Calculated properties

LaBe13 (Fm-3c, No. 226) was studied in DFT (r2SCAN), where its volume-specific absorption cross-section σ_abs/V of a small sphere in H₂O (400–700 nm) equals 14 μm²/μm³ and its volume-specific absorption cross-section σ_abs/V of a small sphere in H₂O (700–1350 nm) equals 7.7 μm²/μm³. Ag5Ga2Sn (Immm, No. 71) was studied in DFT (r2SCAN), where its volume-specific absorption cross-section σ_abs/V of a small sphere in H₂O (400–700 nm) equals 10 μm²/μm³ and its volume-specific absorption cross-section σ_abs/V of a small sphere in H₂O (700–1350 nm) equals 2.3 μm²/μm³. Y3Mg3Ir2Pt (P-62m, No. 189) was studied in DFT (r2SCAN), where its volume-specific absorption cross-section σ_abs/V of a small sphere in H₂O (400–700 nm) equals 16 μm²/μm³ and its volume-specific absorption cross-section σ_abs/V of a small sphere in H₂O (700–1350 nm) equals 4.4 μm²/μm³. ScMg5Ag6 (Immm) was studied in DFT (r2SCAN), where its volume-specific absorption cross-section σ_abs/V of a small sphere in H₂O (400–700 nm) equals 19 μm²/μm³ and its volume-specific absorption cross-section σ_abs/V of a small sphere in H₂O (700–1350 nm) equals 2.9 μm²/μm³. FeRh2Zn (P4/mmm, No. 123) was studied in DFT (r2SCAN), where its volume-specific absorption cross-section σ_abs/V of a small sphere in H₂O (400–700 nm) equals 11 μm²/μm³ and its volume-specific absorption cross-section σ_abs/V of a small sphere in H₂O (700–1350 nm) equals 3.5 μm²/μm³. Within DFT (r2SCAN), MgAg4Al3 (C2/m, No. 12) is found to have a volume-specific absorption cross-section σ_abs/V of a small sphere in H₂O (400–700 nm) of 9.8 μm²/μm³ and a volume-specific absorption cross-section σ_abs/V of a small sphere in H₂O (700–1350 nm) of 3.7 μm²/μm³. Mg2Ag6Ga (P42/mnm, No. 136) was studied in DFT (r2SCAN), where its volume-specific absorption cross-section σ_abs/V of a small sphere in H₂O (400–700 nm) equals 17 μm²/μm³ and its volume-specific absorption cross-section σ_abs/V of a small sphere in H₂O (700–1350 nm) equals 2.1 μm²/μm³. Ho2Au2In (P4/mbm, No. 127) was studied in DFT (r2SCAN), where its volume-specific absorption cross-section σ_abs/V of a small sphere in H₂O (400–700 nm) equals 20 μm²/μm³ and its volume-specific absorption cross-section σ_abs/V of a small sphere in H₂O (700–1350 nm) equals 4.3 μm²/μm³. Within DFT (r2SCAN), Sc3TiRh4 (P4/mmm, No. 123) is found to have a volume-specific absorption cross-section σ_abs/V of a small sphere in H₂O (400–700 nm) of 17 μm²/μm³ and a volume-specific absorption cross-section σ_abs/V of a small sphere in H₂O (700–1350 nm) of 6.5 μm²/μm³. Sc3OsO (Cmcm, No. 63) was studied in DFT (r2SCAN), where its volume-specific absorption cross-section σ_abs/V of a small sphere in H₂O (400–700 nm) equals 12 μm²/μm³ and its volume-specific absorption cross-section σ_abs/V of a small sphere in H₂O (700–1350 nm) equals 5.5 μm²/μm³. La2GeP (Cmcm, No. 63) was studied in r²SCAN+rVV10, where its volume-specific absorption cross-section σ_abs/V of a small sphere in H₂O (400–700 nm) equals 12 μm²/μm³ and its volume-specific absorption cross-section σ_abs/V of a small sphere in H₂O (700–1350 nm) equals 7.0 μm²/μm³. Zn2InAl2 (I4/mmm, No. 139) was studied in DFT (r2SCAN), where its volume-specific absorption cross-section σ_abs/V of a small sphere in H₂O (400–700 nm) equals 5.6 μm²/μm³ and its volume-specific absorption cross-section σ_abs/V of a small sphere in H₂O (700–1350 nm) equals 1.5 μm²/μm³. Within DFT (r2SCAN), Yb2InGe2 (P4/mbm, No. 127) is found to have a volume-specific absorption cross-section σ_abs/V of a small sphere in H₂O (400–700 nm) of 15 μm²/μm³ and a volume-specific absorption cross-section σ_abs/V of a small sphere in H₂O (700–1350 nm) of 5.4 μm²/μm³. Na2ZnF5 (Immm, No. 71) was studied in DFT (r2SCAN), where its volume-specific absorption cross-section σ_abs/V of a small sphere in H₂O (400–700 nm) equals 11 μm²/μm³ and its volume-specific absorption cross-section σ_abs/V of a small sphere in H₂O (700–1350 nm) equals 22 μm²/μm³. Within DFT (r2SCAN), Ni8GeAs2 (C2/m) is found to have a volume-specific absorption cross-section σ_abs/V of a small sphere in H₂O (400–700 nm) of 20 μm²/μm³ and a volume-specific absorption cross-section σ_abs/V of a small sphere in H₂O (700–1350 nm) of 4.9 μm²/μm³. V2MoCr2 (R-3m, No. 166) was studied in DFT (r2SCAN), where its volume-specific absorption cross-section σ_abs/V of a small sphere in H₂O (400–700 nm) equals 8.8 μm²/μm³ and its volume-specific absorption cross-section σ_abs/V of a small sphere in H₂O (700–1350 nm) equals 3.9 μm²/μm³. Cu2Au3Zn4 (C2/m, No. 12) was studied in DFT (r2SCAN), where its volume-specific absorption cross-section σ_abs/V of a small sphere in H₂O (400–700 nm) equals 20 μm²/μm³ and its volume-specific absorption cross-section σ_abs/V of a small sphere in H₂O (700–1350 nm) equals 1.9 μm²/μm³. SnNb5Se8 (C2/m, No. 12) was studied in DFT (r2SCAN), where its volume-specific absorption cross-section σ_abs/V of a small sphere in H₂O (400–700 nm) equals 15 μm²/μm³ and its volume-specific absorption cross-section σ_abs/V of a small sphere in H₂O (700–1350 nm) equals 5.1 μm²/μm³. Sc6SbS5 (C2/m) was studied in DFT (r2SCAN), where its volume-specific absorption cross-section σ_abs/V of a small sphere in H₂O (400–700 nm) equals 25 μm²/μm³ and its volume-specific absorption cross-section σ_abs/V of a small sphere in H₂O (700–1350 nm) equals 13 μm²/μm³. Within DFT (r2SCAN), La4Pt3Cu (Pm, No. 6) is found to have a volume-specific absorption cross-section σ_abs/V of a small sphere in H₂O (400–700 nm) of 18 μm²/μm³ and a volume-specific absorption cross-section σ_abs/V of a small sphere in H₂O (700–1350 nm) of 6.7 μm²/μm³. CoPtS4 (P2/m) was studied in r²SCAN+rVV10, where its volume-specific absorption cross-section σ_abs/V of a small sphere in H₂O (400–700 nm) equals 11 μm²/μm³ and its volume-specific absorption cross-section σ_abs/V of a small sphere in H₂O (700–1350 nm) equals 6.4 μm²/μm³. Within DFT (r2SCAN), Ti2AgZn (P4/mmm, No. 123) is found to have a volume-specific absorption cross-section σ_abs/V of a small sphere in H₂O (400–700 nm) of 17 μm²/μm³ and a volume-specific absorption cross-section σ_abs/V of a small sphere in H₂O (700–1350 nm) of 6.8 μm²/μm³. Within DFT (r2SCAN), BaAg4As3 (P4/mmm) is found to have a volume-specific absorption cross-section σ_abs/V of a small sphere in H₂O (400–700 nm) of 14 μm²/μm³ and a volume-specific absorption cross-section σ_abs/V of a small sphere in H₂O (700–1350 nm) of 10 μm²/μm³. Ca2NiPd3As4 (P-4m2, No. 115) was studied in DFT (r2SCAN), where its volume-specific absorption cross-section σ_abs/V of a small sphere in H₂O (400–700 nm) equals 29 μm²/μm³ and its volume-specific absorption cross-section σ_abs/V of a small sphere in H₂O (700–1350 nm) equals 5.6 μm²/μm³.